At the PET-OMat-S (machine-learned potential) level, AgCuAu3Sn3 (P3m1) shows a bulk modulus B_0 of 74 GPa. According to WC, SrCaCu4O6 (Pmm2) (remark: doubtful: it includes the strain energy of another functional's geometry) has an E_f of -1.43 eV/atom. In the lab, FeGaO3 (Pc2_1n, Pna21) shows an ordered moment of 3.9 μB (for Fe, Fe1 site). At the DFT-r2SCAN level, hexagonal FeGaO3 (P6_3/mmc, No. 194) (↑↓↑↓ spin order) shows a maximum local spin moment of 4.169 Bohr magnetons and an energy difference E − E(ferromagnetic start) of -1.470 meV per Fe atom. According to DFT-PBEsol, Cu6Hf2TaAs6 (P-31m) (+1.5% biaxial strain in the (11-20) plane) has an atomic volume of 16.6 Å³ per atom. At the PET-OMAD-S (machine-learned potential) level, tetragonal AgAu8 (I4/mmm, No. 139) shows an E_f of -0.02 eV/atom. As measured, unstrained CdGa2S2Se2 (phase not stated) has a band gap of 2.67 eV (300 K, direct, absorption). At the LC-ωPBE level, triclinic CdGa2S2Se2 (P1, No. 1) (at the lattice parameters of MnGa2S2Se2) shows a calculated band gap of 7.83 eV. At the DFT-PBEsol level, CoNi2 (C2/m) (-3% uniaxial strain along [010], other dimensions held) shows a magnetization M of 0.95 μB/atom. At the OFR2 level, cubic Ca3MgO (Pm-3m, No. 221) shows an E_f of -1.18 eV/atom. According to SCAN+rVV10, CdGa4P4Se (Cm) (remark: doubtful: it includes the strain energy of another functional's geometry) has an E_f of -0.45 eV/atom. According to PBEsol+SOC, tetragonal MnPd6Rh (P4/mmm, No. 123) (remark: doubtful) has a magnetization M of 0.00 μB/atom. According to EAM (force field), tetragonal Ni6PtW (P4/mmm, No. 123) has an arithmetic mean of the Voigt and Reuss shear moduli of 55.56 GPa, a Hill-averaged Young's modulus of 153.3 GPa, a C11 of 224.5 GPa, a C12 of 204.2 GPa, a C13 of 201.8 GPa and a C33 of 254.0 GPa. According to optPBE-vdW, tetragonal NbSn (I4/mmm, No. 139) has an E_f of -0.01 eV/atom.